Simulation summary

zinc-blende ZnS (space group F-43m, no. 216), P$_{S}$, in its lowest form at each charge / r²SCAN (remark: not checked against measurements) / (0/1-) defect level above the top of the valence band: 0.47 eV / pressure derivative of the (0/-1) level position above the valence-band maximum: 0 meV/GPa / shift per unit pressure of the (0/-1) trap depth measured from the conduction band edge, E$_{C}$ − E$_{T}$: 58 meV/GPa [measured: ZnS (phase not stated): defect level above the valence band = 550 meV, or 0.55 eV (for P, acceptor)]
non-crystalline In-Zn oxide of metal composition In:Zn = 1:3, In atom (bonded to 6 O; 2.81 Å from the defect) at an O vacancy holding two H (charge +2; as one H on metal and a hydroxyl; the missing O was bonded to 2 In and 2 Zn; nearest metals Zn at 1.8 Å, Zn at 2.3 Å, In at 2.5 Å, In at 2.6 Å and Zn at 2.8 Å) / r²SCAN (remark: such values missed their lab check, which had only other elements; a learned potential made the glass) / ¹¹⁵In nuclear quadrupole coupling constant (C_Q): -198 MHz / EFG asymmetry parameter η: 0.86